* Nb4VS8 (P63/mmc), (0001) surface: r2SCAN H adsorption energy (r2SCAN) -0.06 eV, r²SCAN adsorption energy of OH -1.455 eV, r2SCAN adsorption energy of H relative to that of OH 1.39 eV
* Fe5Co4Ge (C2/m), (100) surface: r2SCAN H adsorption energy (r2SCAN) -0.63 eV, S adsorption energy (r2SCAN) -2.49 eV, r2SCAN-calculated ΔΔE_ads(H − S) 1.87 eV
* CeScSi-type GdTiGe, (001) surface: r2SCAN H adsorption energy (r2SCAN) -0.37 eV, S adsorption energy (r2SCAN) -2.73 eV, r2SCAN-calculated ΔΔE_ads(H − S) 2.36 eV
* RuAs (Pnma), (011) surface: r2SCAN H adsorption energy (r2SCAN) -0.28 eV, r²SCAN adsorption energy of CO -1.806 eV, r2SCAN adsorption energy of H relative to that of CO 1.53 eV
* U2C2Se (C2/c), (100) surface, slab: large: r2SCAN H adsorption energy (r2SCAN) -0.61 eV, r²SCAN adsorption energy of CH3 0.17 eV, r2SCAN adsorption energy of H relative to that of CH3 -0.78 eV
* Cu2NiO3 (Pmmn), (001) surface: r2SCAN H adsorption energy (r2SCAN) -0.222 eV
* ZrTaC2 (R-3m), (10-14) surface: r2SCAN H adsorption energy (r2SCAN) -0.022 eV
* LiCoN (Pnma), (100) surface: r2SCAN H adsorption energy (r2SCAN) 0.23 eV
* UCoGa (P-62m), (11-21) surface: r2SCAN H adsorption energy (r2SCAN) -0.69 eV, O adsorption energy (r2SCAN) -2.22 eV, r2SCAN-calculated ΔΔE_ads(H − O) 1.53 eV
* Nb3AlC (Cmcm), (010) surface, slab: large: r2SCAN H adsorption energy (r2SCAN) -1.13 eV
* CaBe2Ge2-type LaNi2As2, (112) surface, slab: large: r2SCAN H adsorption energy (r2SCAN) -0.379 eV
* Cu3Au4 (I4/mmm), (001) surface, slab: large: r2SCAN H adsorption energy (r2SCAN) 0.19 eV, r²SCAN adsorption energy of OOH 4.359 eV, r2SCAN adsorption energy of H relative to that of OOH -4.17 eV
* Mo5HgB4 (Pmmm), (001) surface, slab: large: r2SCAN H adsorption energy (r2SCAN) -0.72 eV, r²SCAN adsorption energy of OH -1.32 eV, r2SCAN adsorption energy of H relative to that of OH 0.60 eV
* Zr6RuSb2 (P-62m): r2SCAN H adsorption energy (r2SCAN) -1.39 eV
* LaCuIn (P-62m), (11-21) surface: r2SCAN H adsorption energy (r2SCAN) -0.864 eV
* LaNiO3 (Pnma), (010) surface, slab: large: r2SCAN H adsorption energy (r2SCAN) -2.319 eV
* CaPd2Si2 (I4/mmm): r2SCAN H adsorption energy (r2SCAN) -0.34 eV, r²SCAN adsorption energy of CO -0.774 eV, r2SCAN adsorption energy of H relative to that of CO 0.43 eV
* Rh4Zn3Al (I4/mmm), slab: large: r2SCAN H adsorption energy (r2SCAN) -0.73 eV, S adsorption energy (r2SCAN) -1.677 eV, r2SCAN-calculated ΔΔE_ads(H − S) 0.94 eV
* cubic Laves phase LaNi2: r2SCAN (remark: −0.92 eV on another face) H adsorption energy (r2SCAN) -0.58 eV
* Ta3Al2N (P4132): r2SCAN H adsorption energy (r2SCAN) -1.38 eV
* Fe2CoAl4 (C2/m), (001) surface: r2SCAN H adsorption energy (r2SCAN) -0.77 eV, r²SCAN adsorption energy of NH2 -1.26 eV, r2SCAN adsorption energy of H relative to that of NH2 0.50 eV
* quaternary Heusler MnCoNiSn, (110) surface, slab: large: r2SCAN H adsorption energy (r2SCAN) -0.82 eV, r²SCAN adsorption energy of CO -1.88 eV, r2SCAN adsorption energy of H relative to that of CO 1.06 eV
* MnFe2Co3 (P-3m1), (10-12) surface, slab: large: r2SCAN H adsorption energy (r2SCAN) -0.84 eV, S adsorption energy (r2SCAN) -2.66 eV, r2SCAN-calculated ΔΔE_ads(H − S) 1.82 eV
* ZrCoZn (Imma), (011) surface, slab: large: r2SCAN H adsorption energy (r2SCAN) -0.96 eV
* δ-Ni2Al3 (P-3m1): r2SCAN H adsorption energy (r2SCAN) -0.28 eV
* Cu2MnSiTe4 (I-42m), (102) surface, slab: large: r2SCAN H adsorption energy (r2SCAN) -0.86 eV, r²SCAN adsorption energy of CH3 -0.67 eV, r2SCAN adsorption energy of H relative to that of CH3 -0.19 eV
* D019 Mn3Ga (P63/mmc), (10-10) surface: r2SCAN H adsorption energy (r2SCAN) -0.46 eV, O adsorption energy (r2SCAN) -1.40 eV, r2SCAN-calculated ΔΔE_ads(H − O) 0.93 eV
* CaFe2O4 (Pnma), (101) surface, slab: large: r2SCAN H adsorption energy (r2SCAN) -1.264 eV
* Li3Ag2 (P4/mmm), (001) surface: r2SCAN H adsorption energy (r2SCAN) -0.77 eV, S adsorption energy (r2SCAN) -3.53 eV, r2SCAN-calculated ΔΔE_ads(H − S) 2.76 eV
* CrCo6Ga5 (Cmmm), (010) surface: r2SCAN H adsorption energy (r2SCAN) -0.33 eV, S adsorption energy (r2SCAN) -1.38 eV, r2SCAN-calculated ΔΔE_ads(H − S) 1.05 eV
* CaPtSi3 (I4mm), (100) surface: r2SCAN H adsorption energy (r2SCAN) -0.279 eV, r²SCAN adsorption energy of CO -1.00 eV, r2SCAN adsorption energy of H relative to that of CO 0.72 eV
* NiCd (P4/mmm), (101) surface, slab: large: r2SCAN H adsorption energy (r2SCAN) -0.66 eV, r²SCAN adsorption energy of CO -1.85 eV, r2SCAN adsorption energy of H relative to that of CO 1.19 eV